Relaxed structures from a DFT study of interstitial Li at the intrinsic stacking fault on (111) in AlN (F-43m)

They can include metastable forms, forms that only their symmetry keeps from distorting, and reference structures, such as a clean host or a free molecule. Many lattices were held, and may come from another functional. Learned potentials proposed many of the starting structures, and made any amorphous part.

A periodic cell with the fault and a point defect at one site (132 Al, 1 Li and 132 N atoms, charge +1), relaxed in r2SCAN:
265
Lattice="9.2651 -5.3492 0 0 10.6984 0 0 0 27.6933" pbc="T T T"
Al 7.72 -2.676 0.015
Al 3.087 -0.002 0.014
Al 6.176 -0.002 0.015
Al 9.264 -0.002 0.015
Al 1.543 2.673 0.014
Al 4.632 2.673 0.015
Al 7.72 2.673 0.015
Al 3.088 5.347 0.015
Al 6.176 5.347 0.015
Al 1.543 8.022 0.015
Al 4.631 8.022 0.015
Al -0.001 10.697 0.014
N 7.72 -2.676 1.913
N 3.087 -0.001 1.911
N 6.176 -0.001 1.913
N 9.264 -0.001 1.913
N 1.543 2.673 1.911
N 4.632 2.673 1.913
N 7.72 2.673 1.913
N 3.087 5.348 1.914
N 6.176 5.348 1.913
N 1.543 8.022 1.913
N 4.631 8.022 1.913
N 0 10.697 1.911
Al 4.63 -0.892 2.529
Al 7.72 -0.893 2.532
Al -0.001 1.782 2.529
Al 3.087 1.782 2.529
Al 6.176 1.782 2.532
Al 9.264 1.782 2.532
Al 1.543 4.455 2.529
Al 4.631 4.456 2.532
Al 7.722 4.457 2.528
Al 3.088 7.131 2.532
Al 6.176 7.131 2.532
Al 1.543 9.806 2.529
N 6.177 -3.567 4.434
N 1.544 -0.891 4.431
N 4.628 -0.889 4.429
N 7.721 -0.892 4.434
N 0 1.783 4.43
N 3.088 1.783 4.431
N 6.176 1.783 4.434
N 1.544 4.453 4.43
N 4.632 4.457 4.434
N 7.725 4.46 4.429
N 0 7.132 4.435
N 3.088 7.132 4.435
Al 7.723 -4.458 5.047
Al 3.087 -1.781 5.047
Al 6.171 -1.78 5.041
Al 1.544 0.891 5.044
Al 4.63 0.892 5.047
Al 0.001 3.564 5.047
Al 3.087 3.564 5.047
Al 6.182 3.569 5.041
Al 1.544 6.234 5.042
Al 0.001 8.917 5.047
Al 7.721 0.891 5.051
Al 4.632 6.241 5.051
N 6.16 -1.772 6.94
N 1.544 0.893 6.947
N 6.194 3.577 6.94
N 1.545 6.223 6.941
N 7.727 -4.451 6.954
N 3.081 -1.779 6.955
N 9.264 -1.79 6.955
N 4.627 0.898 6.955
N 7.721 0.893 6.956
N 3.09 3.56 6.955
N 4.633 6.242 6.956
N 0.008 8.919 6.955
Al 7.698 -2.66 7.536
Al 4.656 2.689 7.537
Al 1.544 7.999 7.538
Al 0.008 0.006 7.568
Al 3.081 0.006 7.568
Al 6.171 0.007 7.567
Al 9.263 -0.007 7.567
Al 1.544 2.667 7.568
Al 7.73 2.678 7.567
Al 3.091 5.342 7.567
Al 6.183 5.357 7.567
Al 4.624 8.027 7.567
N 7.64 -2.625 9.436
N 4.714 2.724 9.436
N 1.545 7.935 9.437
N 0.038 0.025 9.494
N 3.051 0.025 9.494
N 6.156 0.022 9.469
N 9.259 -0.026 9.469
N 1.544 2.633 9.494
N 7.749 2.685 9.469
N 3.095 5.323 9.469
N 6.198 5.371 9.469
N 4.605 8.035 9.469
Al 9.118 -3.479 10.032
Al 3.236 1.87 10.032
Al 1.544 9.643 10.034
Al 4.619 -0.881 10.104
Al 7.692 -0.862 10.097
Al 9.257 1.747 10.097
Al 6.215 1.797 10.097
Al 1.544 4.444 10.104
Al 4.662 4.487 10.097
Al 7.735 4.468 10.104
Al 3.097 7.096 10.097
Al 6.139 7.146 10.097
Li 1.544 0.902 10.723
N 6.18 -3.562 11.987
N 1.544 -0.851 11.959
N 4.631 -0.888 11.992
N 7.721 -0.893 11.987
N 0.033 1.766 11.958
N 3.055 1.766 11.958
N 6.174 1.787 11.987
N 1.544 4.457 11.992
N 4.633 4.456 11.987
N 7.723 4.461 11.992
N 0.003 7.136 11.987
N 3.085 7.136 11.987
Al 7.724 -4.457 12.621
Al 3.088 -1.778 12.621
Al 6.174 -1.78 12.628
Al 4.629 0.892 12.621
Al 7.721 0.894 12.628
Al 0.002 3.566 12.621
Al 3.086 3.566 12.621
Al 6.179 3.57 12.628
Al 1.544 6.24 12.628
Al 4.632 6.243 12.628
Al 0.001 8.92 12.621
Al 1.544 0.893 12.797
N 7.727 -4.452 14.501
N 3.081 -1.778 14.501
N 6.174 -1.78 14.505
N 4.626 0.897 14.501
N 7.721 0.893 14.503
N 0 3.56 14.501
N 3.088 3.56 14.501
N 6.179 3.569 14.505
N 1.544 6.239 14.505
N 4.632 6.242 14.503
N 0.007 8.921 14.501
N 1.544 0.893 14.599
Al 6.175 -3.564 15.131
Al 4.63 -0.889 15.133
Al 7.719 -0.89 15.131
Al 6.177 1.785 15.131
Al 1.544 4.457 15.132
Al 4.633 4.459 15.131
Al 7.723 4.46 15.132
Al 0 7.132 15.131
Al 3.088 7.132 15.132
Al 9.246 -3.554 15.17
Al 3.107 1.795 15.17
Al 1.544 9.786 15.17
N 6.177 -3.566 17.009
N 9.26 -3.563 17.033
N 4.632 -0.89 17.01
N 7.722 -0.891 17.009
N 3.093 1.787 17.033
N 6.176 1.783 17.009
N 1.544 4.457 17.01
N 4.631 4.458 17.009
N 7.722 4.459 17.01
N -0.001 7.134 17.009
N 3.089 7.134 17.009
N 1.544 9.802 17.033
Al 3.092 -1.786 17.646
Al 6.178 -1.783 17.636
Al 1.544 0.892 17.649
Al 4.637 0.89 17.646
Al 7.721 0.892 17.636
Al -0.001 3.572 17.646
Al 3.089 3.572 17.646
Al 6.176 3.566 17.636
Al 9.261 3.564 17.646
Al 1.544 6.242 17.636
Al 4.633 6.241 17.636
Al 7.716 6.239 17.646
N 3.091 -1.784 19.53
N 6.178 -1.784 19.523
N 1.544 0.892 19.533
N 4.634 0.89 19.53
N 7.721 0.892 19.523
N 0 3.569 19.53
N 3.088 3.569 19.53
N 6.176 3.566 19.523
N 9.263 3.566 19.53
N 1.544 6.243 19.523
N 4.633 6.241 19.523
N 7.719 6.24 19.53
Al 9.264 -5.349 20.162
Al 4.635 -2.675 20.159
Al 7.721 -2.675 20.16
Al 3.089 0 20.162
Al 6.179 -0.001 20.159
Al 1.544 2.676 20.162
Al 4.632 2.675 20.16
Al 7.719 2.674 20.159
Al 6.175 5.348 20.159
Al 0 5.352 20.159
Al 3.088 5.352 20.159
Al 1.544 8.024 20.16
N 4.634 -2.675 22.048
N 7.721 -2.675 22.048
N 6.178 -0.001 22.048
N 4.633 2.674 22.048
N 7.72 2.674 22.048
N 6.176 5.348 22.048
N 0 5.35 22.048
N 3.088 5.35 22.048
N 1.544 8.024 22.048
N 0 -0.001 22.05
N 3.089 -0.001 22.05
N 1.544 2.675 22.05
Al 6.177 -3.567 22.677
Al 1.544 -0.892 22.678
Al 4.634 -0.892 22.677
Al 7.722 -0.892 22.677
Al 0 1.783 22.678
Al 3.089 1.783 22.678
Al 6.177 1.782 22.677
Al 1.544 4.458 22.677
Al 4.632 4.457 22.677
Al 7.72 4.457 22.677
Al 0 7.133 22.677
Al 3.089 7.133 22.677
N 6.177 -3.567 24.568
N 1.544 -0.893 24.569
N 4.633 -0.893 24.569
N 7.721 -0.893 24.568
N 0 1.782 24.569
N 3.089 1.782 24.569
N 6.177 1.782 24.568
N 1.544 4.457 24.569
N 4.633 4.457 24.568
N 7.721 4.456 24.568
N 0 7.131 24.568
N 3.089 7.131 24.568
Al 7.721 -4.459 25.193
Al 3.089 -1.784 25.193
Al 6.177 -1.784 25.193
Al 1.545 0.891 25.192
Al 4.633 0.89 25.193
Al 7.721 0.89 25.193
Al 0 3.565 25.193
Al 3.089 3.565 25.193
Al 6.177 3.565 25.193
Al 1.545 6.24 25.193
Al 4.633 6.24 25.193
Al 0 8.914 25.193
N 6.176 -1.785 27.087
N 9.264 -1.785 27.087
N 1.543 0.89 27.086
N 4.632 0.89 27.087
N 7.72 0.89 27.087
N 3.088 3.564 27.087
N 6.176 3.564 27.087
N 9.264 3.564 27.087
N 1.543 6.239 27.087
N 4.632 6.239 27.087
N 7.72 6.239 27.087
N 3.087 8.913 27.087

A periodic cell with the fault and a point defect at one site (132 Al, 1 Li and 132 N atoms, charge +1), relaxed in r2SCAN:
265
Lattice="9.2651 -5.3492 0 0 10.6984 0 0 0 27.6933" pbc="T T T"
Al 4.633 -2.674 0.015
Al 7.721 -2.673 0.015
Al 0 0.001 0.015
Al 3.089 0.001 0.015
Al 6.177 0.001 0.015
Al 1.544 2.676 0.015
Al 4.633 2.676 0.015
Al 7.721 2.676 0.015
Al 0 5.351 0.015
Al 3.089 5.35 0.015
Al 6.177 5.35 0.015
Al 1.545 8.025 0.015
N 4.633 -2.674 1.909
N 7.721 -2.674 1.909
N 0 0.001 1.909
N 3.089 0.001 1.909
N 6.177 0.001 1.909
N 1.544 2.676 1.909
N 4.633 2.676 1.909
N 7.721 2.675 1.909
N 0 5.35 1.909
N 3.089 5.35 1.909
N 6.177 5.35 1.909
N 1.544 8.025 1.909
Al 6.177 -3.565 2.532
Al 1.544 -0.891 2.531
Al 4.633 -0.891 2.531
Al 7.721 -0.89 2.532
Al 0 1.784 2.53
Al 3.089 1.784 2.532
Al 6.177 1.784 2.531
Al 1.544 4.459 2.531
Al 4.633 4.459 2.531
Al 7.721 4.459 2.53
Al 0 7.133 2.532
Al 3.089 7.133 2.531
N 6.177 -3.566 4.43
N 1.544 -0.891 4.428
N 4.632 -0.891 4.43
N 7.721 -0.891 4.43
N 0 1.783 4.428
N 3.088 1.784 4.43
N 6.177 1.784 4.43
N 1.544 4.458 4.43
N 4.633 4.458 4.43
N 7.721 4.458 4.428
N 0 7.133 4.43
N 3.088 7.133 4.43
Al 7.721 -4.457 5.047
Al 3.087 -1.782 5.047
Al 6.177 -1.782 5.049
Al 1.544 0.892 5.047
Al 4.632 0.892 5.049
Al 7.721 0.892 5.049
Al 0 3.566 5.047
Al 3.088 3.567 5.049
Al 6.178 3.567 5.047
Al 1.544 6.241 5.049
Al 4.632 6.241 5.049
Al 0 8.916 5.047
N 7.721 -4.458 6.948
N 3.085 -1.781 6.946
N 6.176 -1.783 6.95
N 1.544 0.892 6.948
N 4.632 0.892 6.95
N 7.721 0.892 6.95
N 0 3.563 6.946
N 3.088 3.566 6.95
N 6.179 3.568 6.946
N 1.544 6.241 6.95
N 4.632 6.241 6.95
N 0 8.916 6.948
Al 4.628 -2.672 7.559
Al 7.721 -2.675 7.562
Al 0 0 7.561
Al 3.087 0 7.562
Al 6.176 0 7.566
Al 1.544 2.674 7.562
Al 4.636 2.677 7.559
Al 7.721 2.675 7.562
Al 0 5.345 7.559
Al 3.088 5.349 7.566
Al 6.178 5.349 7.562
Al 1.543 8.025 7.562
N 4.62 -2.668 9.458
N 7.719 -2.679 9.468
N 0 0 9.466
N 3.085 0.003 9.468
N 6.176 0 9.469
N 1.545 2.67 9.468
N 4.644 2.681 9.459
N 7.725 2.676 9.468
N 0 5.335 9.459
N 3.088 5.349 9.469
N 6.18 5.352 9.468
N 1.539 8.025 9.468
Al 6.16 -3.557 10.059
Al 1.541 -0.89 10.079
Al 4.629 -0.888 10.083
Al 7.719 -0.896 10.083
Al 0 1.78 10.078
Al 3.105 1.793 10.059
Al 6.181 1.784 10.082
Al 1.546 4.453 10.082
Al 4.636 4.461 10.083
Al 7.724 4.459 10.079
Al 0 7.112 10.059
Al 3.083 7.133 10.083
N 6.126 -3.537 11.96
N 1.522 -0.879 12.003
N 4.62 -0.882 11.985
N 7.717 -0.907 11.985
N 0 1.759 12.002
N 3.139 1.812 11.96
N 6.191 1.788 11.985
N 1.547 4.442 11.985
N 4.644 4.468 11.985
N 7.742 4.469 12.002
N 0 7.073 11.96
N 3.073 7.137 11.985
Al 7.629 -4.405 12.538
Al 1.636 0.945 12.537
Al -0.001 8.809 12.537
Al 3.085 -1.781 12.616
Al 6.161 -1.767 12.61
Al 4.654 0.896 12.61
Al 7.714 0.87 12.61
Al 0 3.563 12.616
Al 3.103 3.583 12.61
Al 6.179 3.568 12.616
Al 1.551 6.219 12.61
Al 4.61 6.246 12.61
Li 0.003 10.696 13.71
N 7.749 -4.474 14.471
N 3.106 -1.794 14.501
N 6.187 -1.789 14.494
N 1.518 0.875 14.472
N 4.624 0.885 14.494
N 7.72 0.902 14.494
N 0 3.586 14.501
N 3.079 3.561 14.494
N 6.159 3.556 14.501
N 4.642 6.234 14.494
N 1.545 6.251 14.494
N 0.001 8.946 14.472
Al 6.185 -3.571 15.119
Al 4.646 -0.897 15.125
Al 7.719 -0.878 15.125
Al 3.082 1.779 15.119
Al 6.166 1.774 15.125
Al 1.546 4.471 15.125
Al 4.62 4.452 15.125
Al 0 7.14 15.119
Al 3.1 7.123 15.125
Al 1.604 -0.926 15.172
Al 0.001 1.85 15.171
Al 7.662 4.423 15.172
N 6.185 -3.571 16.996
N 1.55 -0.895 17.023
N 4.636 -0.895 17.003
N 7.723 -0.888 17.003
N 0.001 1.789 17.023
N 3.081 1.778 16.996
N 6.173 1.782 17.003
N 1.543 4.461 17.003
N 4.63 4.455 17.003
N 7.716 4.455 17.023
N 0 7.141 16.996
N 3.093 7.131 17.003
Al 7.719 -4.456 17.646
Al 3.101 -1.79 17.644
Al 6.181 -1.784 17.63
Al 1.547 0.893 17.647
Al 4.63 0.888 17.631
Al 7.72 0.895 17.631
Al 0.001 3.58 17.644
Al 3.085 3.565 17.63
Al 6.165 3.559 17.644
Al 1.546 6.245 17.631
Al 4.636 6.238 17.63
Al 0 8.912 17.647
N 7.722 -4.457 19.525
N 3.092 -1.784 19.524
N 6.179 -1.784 19.515
N 1.544 0.892 19.525
N 4.631 0.891 19.515
N 7.722 0.894 19.516
N 0 3.57 19.524
N 3.087 3.565 19.515
N 6.174 3.565 19.524
N 1.544 6.244 19.516
N 4.635 6.241 19.515
N 0 8.916 19.525
Al 4.636 -2.676 20.156
Al 7.722 -2.672 20.158
Al 0.001 0.001 20.162
Al 3.09 0 20.158
Al 6.177 0 20.151
Al 1.544 2.677 20.158
Al 4.629 2.673 20.156
Al 7.72 2.675 20.158
Al 3.089 5.35 20.151
Al 6.176 5.349 20.158
Al 0 5.354 20.156
Al 1.546 8.024 20.158
N 4.634 -2.674 22.042
N 7.722 -2.673 22.043
N 0 0.001 22.045
N 3.089 0.001 22.043
N 6.177 0.001 22.038
N 1.544 2.676 22.043
N 4.631 2.675 22.041
N 7.721 2.676 22.043
N 6.177 5.35 22.043
N 0 5.352 22.042
N 3.089 5.35 22.038
N 1.545 8.025 22.043
Al 6.178 -3.565 22.676
Al 1.545 -0.891 22.677
Al 4.634 -0.891 22.674
Al 7.721 -0.889 22.674
Al 0.001 1.785 22.677
Al 3.088 1.784 22.676
Al 6.176 1.784 22.674
Al 1.545 4.46 22.674
Al 4.632 4.458 22.674
Al 7.721 4.459 22.677
Al 0 7.134 22.676
Al 3.09 7.133 22.674
N 6.177 -3.565 24.564
N 1.545 -0.89 24.564
N 4.634 -0.89 24.562
N 7.721 -0.889 24.562
N 0.001 1.785 24.564
N 3.089 1.785 24.564
N 6.177 1.784 24.562
N 1.545 4.46 24.562
N 4.633 4.459 24.562
N 7.721 4.459 24.564
N 0.001 7.134 24.564
N 3.089 7.134 24.562
Al 7.722 -4.456 25.193
Al 3.09 -1.782 25.192
Al 6.178 -1.781 25.192
Al 1.545 0.893 25.193
Al 4.633 0.893 25.192
Al 7.721 0.894 25.192
Al 0.001 3.569 25.192
Al 3.089 3.568 25.192
Al 6.177 3.568 25.192
Al 1.545 6.243 25.192
Al 4.633 6.242 25.192
Al 0.001 8.917 25.193
N 7.721 -4.456 27.083
N 3.089 -1.782 27.083
N 6.177 -1.782 27.083
N 1.545 0.893 27.083
N 4.633 0.893 27.083
N 7.721 0.893 27.083
N 0 3.568 27.083
N 3.089 3.567 27.083
N 6.177 3.567 27.083
N 1.545 6.242 27.083
N 4.633 6.242 27.083
N 0 8.916 27.083

A periodic cell with the fault and a point defect at one site (132 Al, 1 Li and 132 N atoms, charge +1), relaxed in r2SCAN:
265
Lattice="9.2651 -5.3492 0 0 10.6984 0 0 0 27.6933" pbc="T T T"
Al 4.636 -2.675 0.022
Al 7.722 -2.672 0.023
Al 0 0.001 0.025
Al 3.09 0 0.023
Al 6.177 0.001 0.019
Al 1.544 2.677 0.023
Al 4.63 2.674 0.022
Al 7.72 2.675 0.023
Al 3.089 5.35 0.019
Al 6.176 5.349 0.023
Al 0 5.353 0.022
Al 1.546 8.024 0.023
N 4.634 -2.675 1.912
N 7.721 -2.673 1.913
N 0 0.001 1.914
N 3.089 0 1.913
N 6.177 0.001 1.91
N 1.544 2.676 1.913
N 4.632 2.675 1.912
N 7.721 2.675 1.913
N 6.177 5.35 1.913
N 0 5.352 1.912
N 3.089 5.35 1.91
N 1.545 8.024 1.913
Al 6.178 -3.566 2.542
Al 1.545 -0.891 2.542
Al 4.633 -0.891 2.541
Al 7.721 -0.89 2.541
Al 0 1.784 2.542
Al 3.088 1.784 2.542
Al 6.176 1.784 2.541
Al 1.544 4.459 2.541
Al 4.632 4.458 2.541
Al 7.721 4.458 2.542
Al 0 7.134 2.542
Al 3.09 7.133 2.541
N 6.178 -3.566 4.435
N 1.545 -0.892 4.435
N 4.633 -0.892 4.434
N 7.721 -0.891 4.434
N 0 1.783 4.435
N 3.088 1.783 4.435
N 6.176 1.783 4.434
N 1.544 4.458 4.434
N 4.632 4.457 4.434
N 7.721 4.457 4.435
N 0 7.133 4.435
N 3.089 7.132 4.434
Al 7.721 -4.458 5.06
Al 3.089 -1.783 5.059
Al 6.178 -1.783 5.059
Al 1.544 0.891 5.06
Al 4.632 0.891 5.059
Al 7.721 0.892 5.059
Al 0 3.567 5.059
Al 3.088 3.566 5.059
Al 6.177 3.566 5.059
Al 1.545 6.241 5.058
Al 4.633 6.24 5.059
Al 0 8.916 5.06
N 7.721 -4.459 6.955
N 3.089 -1.784 6.954
N 6.178 -1.784 6.954
N 1.544 0.891 6.955
N 4.632 0.89 6.954
N 7.721 0.892 6.954
N 0 3.566 6.954
N 3.087 3.565 6.954
N 6.176 3.565 6.954
N 1.544 6.241 6.954
N 4.633 6.239 6.954
N 0 8.916 6.955
Al 4.634 -2.676 7.574
Al 7.722 -2.676 7.576
Al 0 -0.001 7.578
Al 3.088 -0.001 7.576
Al 6.177 -0.001 7.574
Al 1.543 2.674 7.575
Al 4.631 2.673 7.574
Al 7.721 2.675 7.575
Al 0 5.35 7.574
Al 3.088 5.349 7.574
Al 6.177 5.348 7.575
Al 1.544 8.024 7.575
N 4.634 -2.676 9.473
N 7.721 -2.677 9.475
N 0 -0.001 9.478
N 3.086 -0.001 9.475
N 6.176 -0.001 9.473
N 1.542 2.673 9.475
N 4.63 2.673 9.472
N 7.721 2.676 9.475
N 3.088 5.348 9.473
N 6.178 5.348 9.475
N -0.001 5.351 9.472
N 1.543 8.025 9.475
Al 1.543 -0.892 10.097
Al 4.631 -0.893 10.089
Al 7.722 -0.893 10.089
Al -0.001 1.782 10.097
Al 3.086 1.782 10.092
Al 6.176 1.784 10.089
Al 1.543 4.457 10.088
Al 4.633 4.456 10.089
Al 7.721 4.457 10.097
Al 0 7.133 10.092
Al 3.088 7.133 10.088
Al 6.177 7.131 10.093
N 4.629 -0.892 11.989
N 7.722 -0.895 11.989
N -0.001 1.78 12.002
N 3.087 1.782 11.996
N 6.177 1.785 11.989
N 1.542 4.454 11.989
N 4.635 4.457 11.989
N 7.723 4.458 12.002
N -0.001 7.132 11.996
N 3.086 7.134 11.989
N 6.177 7.131 11.996
N 1.541 9.807 12.002
Al 6.174 -1.78 12.601
Al 1.544 0.891 12.617
Al 4.636 0.89 12.601
Al 7.717 0.887 12.601
Al -0.001 3.564 12.612
Al 3.089 3.57 12.601
Al 6.177 3.566 12.612
Al 1.546 6.236 12.601
Al 4.627 6.239 12.601
Al 7.719 6.241 12.617
Al -0.001 8.913 12.617
Al 3.086 8.915 12.612
N 3.081 -1.78 14.508
N 6.168 -1.775 14.489
N 1.551 0.895 14.519
N 4.643 0.893 14.489
N 7.716 0.88 14.489
N -0.001 3.558 14.508
N 3.095 3.574 14.489
N 6.183 3.569 14.508
N 1.547 6.229 14.489
N 4.62 6.242 14.489
N 7.712 6.245 14.519
N -0.001 8.905 14.519
Al 9.264 -3.57 15.117
Al 4.627 -0.884 15.104
Al 7.716 -0.9 15.104
Al 3.114 1.798 15.074
Al 6.184 1.782 15.104
Al 9.264 1.751 15.073
Al 1.548 4.45 15.104
Al 4.636 4.465 15.104
Al 7.723 4.459 15.117
Al 3.079 7.132 15.104
Al 6.149 7.147 15.074
Al 1.54 9.808 15.117
N 9.264 -3.609 17.029
N 6.096 -3.52 16.965
N 4.612 -0.871 16.996
N 7.712 -0.919 16.996
N 9.264 1.689 16.964
N 3.166 1.828 16.965
N 6.203 1.79 16.996
N 1.551 4.43 16.996
N 4.651 4.478 16.996
N 7.758 4.478 17.029
N 3.059 7.139 16.996
N 1.506 9.827 17.028
Al 7.578 -4.376 17.547
Al 1.684 0.972 17.549
Al 0 8.749 17.546
Al 3.077 -1.777 17.621
Al 6.147 -1.757 17.617
Al 9.264 -1.796 17.621
Al 4.668 0.903 17.617
Al 7.711 0.853 17.617
Al 3.116 3.592 17.617
Al 6.187 3.572 17.621
Al 1.552 6.202 17.617
Al 4.594 6.252 17.617
Li 9.259 5.344 18.269
N 7.754 -4.477 19.482
N 3.088 -1.783 19.509
N 6.177 -1.786 19.507
N 1.509 0.872 19.482
N 4.628 0.893 19.507
N 7.723 0.894 19.507
N -0.001 3.567 19.509
N 3.087 3.563 19.507
N 6.175 3.566 19.509
N 1.541 6.243 19.507
N 4.635 6.242 19.507
N -0.001 8.955 19.481
Al 4.632 -2.674 20.147
Al 7.725 -2.675 20.139
Al 3.085 -0.004 20.14
Al 6.176 0 20.147
Al 1.538 2.675 20.14
Al 4.632 2.675 20.147
Al 7.718 2.679 20.139
Al 0 5.349 20.147
Al 3.088 5.349 20.147
Al 6.179 5.345 20.139
Al 1.546 8.028 20.139
Al 0 0.001 20.329
N 4.633 -2.674 22.033
N 7.724 -2.679 22.029
N 3.082 0.001 22.03
N 6.176 0.001 22.032
N 1.541 2.67 22.03
N 4.632 2.675 22.033
N 7.724 2.681 22.029
N 0 5.35 22.033
N 3.088 5.35 22.032
N 6.183 5.35 22.03
N 1.541 8.03 22.03
N 0 0.001 22.135
Al 6.176 -3.565 22.671
Al 1.564 -0.902 22.707
Al 4.633 -0.891 22.669
Al 7.721 -0.89 22.669
Al 0 1.808 22.706
Al 3.089 1.784 22.671
Al 6.176 1.784 22.669
Al 7.7 4.447 22.706
Al 1.544 4.459 22.669
Al 4.632 4.458 22.669
Al 0 7.133 22.671
Al 3.089 7.133 22.669
N 6.178 -3.566 24.557
N 1.55 -0.894 24.579
N 4.633 -0.891 24.556
N 7.721 -0.889 24.556
N 0 1.791 24.579
N 3.087 1.783 24.557
N 6.176 1.785 24.556
N 1.544 4.46 24.556
N 4.632 4.458 24.556
N 7.715 4.456 24.579
N 0 7.135 24.557
N 3.089 7.134 24.556
Al 7.719 -4.455 25.204
Al 3.095 -1.785 25.202
Al 6.178 -1.782 25.193
Al 1.546 0.894 25.204
Al 4.632 0.892 25.192
Al 7.72 0.894 25.192
Al 0 3.575 25.202
Al 3.087 3.568 25.192
Al 6.17 3.564 25.202
Al 1.545 6.243 25.192
Al 4.633 6.241 25.192
Al 0 8.914 25.204
N 7.721 -4.456 27.088
N 3.092 -1.784 27.087
N 6.178 -1.782 27.08
N 1.545 0.893 27.088
N 4.632 0.892 27.08
N 7.721 0.893 27.08
N 0 3.571 27.086
N 3.088 3.567 27.08
N 6.174 3.565 27.086
N 1.545 6.243 27.08
N 4.634 6.241 27.08
N 0 8.916 27.088
